HSE06 gives Ge2SiN4 (No. 122) a computed maximum bandgap in the neighbourhood of the Fermi energy of 4.213 eV and a computed electronic gap between occupied and empty levels of 4.213 eV.

HSE06 gives the Ir_Si defect in sinoite (disilicon dinitride oxide) (1 in 24) a computed maximum bandgap in the neighbourhood of the Fermi energy of 2.177 eV, a computed electronic gap between occupied and empty levels of 2.177 eV, a total magnetic moment per cell of 1 μB and a maximum local spin moment of 0.448 μB.

HSE06 gives NaCaLuH6 (No. 174) a computed maximum bandgap in the neighbourhood of the Fermi energy of 4.247 eV and a computed electronic gap between occupied and empty levels of 4.247 eV.

ωB97X gives post-perovskite sodium zinc fluoride (No. 63) a computed maximum bandgap in the neighbourhood of the Fermi energy of 11.83 eV and a computed electronic gap between occupied and empty levels of 11.83 eV.